Simulation summary

Within RPBE ΔSCF on r²SCAN+rVV10 geometries, a surface Rh atom (bonded to 9 Rh, and to Si of the adsorbate; 0.1 Å above the adsorbate-free surface's top heavy atom; one of 3 alike) beside reacted SiCl2 (split into ClSi (on Rh) and Cl (on Rh)) on pristine Rh(111) (at a coverage of 1.01/nm²) (remark: its lab check passed, but had no case like this; other products may be lower) is found to have a Rh 3d5/2 core-level binding energy (CLBE, Fermi-level reference, aligned to one measured peak) of 306.92 eV and a Rh 3d5/2 binding energy shift relative to the substrate peak of -0.30 eV.